Simulation summary

formula & symmetry & system & method & remark & result \\
\hline
NbOBr₃ & P-42₁m & evaluated at temperature T = 300 K & r2SCAN+rVV10 & - & phonon thermal conductivity in the a direction inside one 100 nm grain 0.37 W m-1 K-1; intragranular κ_lat along the b axis (grain size 100 nm) 0.37 W m-1 K-1; lattice contribution to the thermal conductivity along c within one grain of size 100 nm 4.9 W m-1 K-1 \\
Sn₄RuMg & I4/mcm & - & DFT-r2SCAN & - & Drude plasma energy 2.5 eV; root mean square electron velocity on the Fermi surface 0.45 ×10⁶ m/s; ω_log 14 meV; coupling-weighted RMS phonon energy 17 meV; λ⟨ω²⟩ 75 meV²; phonon energy at which the cumulative electron-phonon coupling λ(ω) reaches half its total 16 meV \\
HfCu₂TeSeS & C2/m & - & DFT-r2SCAN & - & vib. free energy (50 K) 28 meV/atom; vib. free energy (100 K) 23 meV/atom; vib. free energy (200 K) 1 meV/atom; vib. free energy (298 K) -31 meV/atom; vib. free energy (600 K) -175 meV/atom; vib. free energy (1000 K) -424 meV/atom \\
NiRb₂F₄ & I4/mmm & evaluated at temperature T = 300 K & r2SCAN+U & - & median mean free path of heat-carrying phonons 27 nm; median vg of heat-carrying phonons 2.2 km/s; median lifetime of heat-carrying phonons 7.9 ps \\
Al₂GaAs₃ & Cc & - & DFT-r2SCAN & signs depend on the cell's orientation & electrooptic constant r23 -0.81 pm/V; electrooptic constant r13 -0.79 pm/V; electrooptic constant r31 -0.01 pm/V; electrooptic constant r53 0.01 pm/V \\
Al2GeO4F2 & Pnma & - & DFT-r2SCAN & - & average self-force constant of Al 350 N/m; average self-force constant of Ge 611 N/m; average self-force constant of O 323 N/m; average self-force constant of F 173 N/m \\
BaPtH4 & Immm & at 300 K & DFT-r2SCAN & - & phonon thermal conductivity in the a direction inside one 100 nm grain 3.2 W m-1 K-1; intragranular κ_lat along the b axis (grain size 100 nm) 4.2 W m-1 K-1; lattice contribution to the thermal conductivity along c within one grain of size 100 nm 3.9 W m-1 K-1 \\
Ga₃Ni₂ & P-3m1 & - & DFT-r2SCAN & - & linear strain along a (%) per 1% increase in volume 0.36; axial strain εc (%) at a volume strain of 1% 0.28 \\
Ca₆GeO₈ & Fm-3m & - & DFT-r2SCAN & - & vib. free energy (50 K) 60 meV/atom; vib. free energy (100 K) 59 meV/atom; vib. free energy (200 K) 51 meV/atom; vib. free energy (298 K) 36 meV/atom; vib. free energy (600 K) -50 meV/atom; vib. free energy (1000 K) -219 meV/atom \\
B2CS & I-42d & - & r2SCAN+SOC & - & undoped electrical conductivity over relaxation time at 900 K 0.00045 ×10¹⁸ per Ω m s \\
Ba2ZrNbO6 & Fm-3m & - & DFT-r2SCAN & - & Drude plasma energy 3.4 eV; root mean square electron velocity on the Fermi surface 0.53 ×10⁶ m/s; ω_log 32 meV; coupling-weighted RMS phonon energy 44 meV; λ⟨ω²⟩ 370 meV²; phonon energy at which the cumulative electron-phonon coupling λ(ω) reaches half its total 40 meV \\
VFeSe₂ & P-4m2 & evaluated at temperature T = 600 K & r2SCAN+rVV10 & - & median vg (heat carriers, highest-κ direction) 1.9 km/s; τ_median of heat carriers along the axis of largest κ 8.0 ps \\
C₃H₃F₃NNaO₃S & Pnma & - & r2SCAN+rVV10 & - & average self-force constant of F 267 N/m \\
CdGaSbS & R3m & electrons & HSE06+SOC & - & Seebeck coefficient S at T = 300 K and doping concentration 1e+18 cm⁻³ -239 uV/K; Seebeck coefficient S at T = 300 K and doping concentration 1e+19 cm⁻³ -89 uV/K; Seebeck coefficient S at T = 300 K and doping concentration 1e+20 cm⁻³ -27 uV/K \\
YAsSe & Pnma & XPS As 3d signal, reference: arsenic, in space group 166 & DFT-r2SCAN & - & binding energy relative to the Fermi level 40.76 eV; core-electron binding energy shift (ΔCEBE) -0.94 eV; initial-state shift -0.98 eV; screening contribution to ΔEB 0.04 eV \\
AlDy & Pbcm & - & DFT-r2SCAN & - & superconducting transition temperature for μ* = 0.10 without 4f moments 0.00 K; superconducting transition temperature for μ* = 0.16 without 4f moments 0.00 K \\
B2 RuV & Pm-3m & evaluated at temperature T = 600 K & DFT-r2SCAN & - & median mean free path of heat-carrying phonons 4.8 nm; median vg of heat-carrying phonons 2.4 km/s; median lifetime of heat-carrying phonons 2.1 ps \\
Li4(BH4)(NH2)3 & I213 & holes & HSE06+SOC & The holes are so heavy that they may hop rather than move in bands, which the calculation assumes & Seebeck coefficient S at T = 300 K and doping concentration 1e+18 cm⁻³ 743 uV/K; Seebeck coefficient S at T = 300 K and doping concentration 1e+19 cm⁻³ 544 uV/K; Seebeck coefficient S at T = 300 K and doping concentration 1e+20 cm⁻³ 347 uV/K; Seebeck coefficient S at T = 300 K and doping concentration 1e+21 cm⁻³ 153 uV/K \\
alunite (KAl₃S₂O₁₄H₆) & - & - & DFT-r2SCAN & - & frequency of the strongest IR mode 1076 1/cm; infrared intensity IIR of the strongest IR-active phonon 4233 km/mol; sum of IR intensities 17821 km/mol; maximum polar-mode LO frequency ωLO 3677 1/cm \\
Sc6TeO12 & R-3 & holes & HSE06+SOC & - & maximum power factor per unit relaxation time (PF/τ) at 300 K 18 ×10¹⁰ W/(m K² s); maximum power factor per unit relaxation time (PF/τ) at 600 K 27 ×10¹⁰ W/(m K² s); maximum power factor per unit relaxation time (PF/τ) at 900 K 29 ×10¹⁰ W/(m K² s) \\
TaTiLa₂N₅ & Cmc2₁ & - & DFT-r2SCAN & - & formation energy relative to the convex hull 47 meV/atom; cohesive energy per atom 6.52 eV per atom; volumetric mass density 7.72 g/cm^3; formation energy E_f calculated with spin–orbit coupling (SOC) -1.583 eV per atom \\
WZrMgO₆ & P4₂nm & - & DFT-r2SCAN & - & single-axis rms displacement u_rms (Mg, 0 K) 0.051 Å; single-axis rms displacement u_rms (Zr, 0 K) 0.037 Å; single-axis rms displacement u_rms (W, 0 K) 0.028 Å; single-axis rms displacement u_rms (O, 0 K) 0.054 Å \\
SnCr₃Cu₂S₈ & R-3m & evaluated at temperature T = 600 K & DFT-r2SCAN & - & upper cut-off frequency enclosing 50% of the integrated spectral thermal conductivity κ(ω) 41 1/cm; upper cut-off frequency enclosing 90% of the integrated spectral thermal conductivity κ(ω) 98 1/cm \\
Mn₂ZnMgO₆ & R3 & - & r2SCAN+U & - & constant-volume specific heat capacity at 298 K 0.607 kJ/(kg K) \\